First-principles data

Crystal & Symmetry & Functional & Remark & Alloy formation enthalpy from the Pmm2 parent compounds TaNbW₂Se₈ and TaNbW₂S₈ [meV atom⁻¹] \\
\hline
W₂NbTaSe₃S₅ & Pm & PET-OMat-S (machine-learned potential) & doubtful: it includes the strain energy of another functional's geometry & -4.745 \\